Simulation summary

With HSE06, we obtain for SrScO(BO3) in Pnma, no. 62 a computed band gap of 5.94 eV.
With HSE06, we obtain for LiScC in F-43m, no. 216 a computed band gap of 1.71 eV.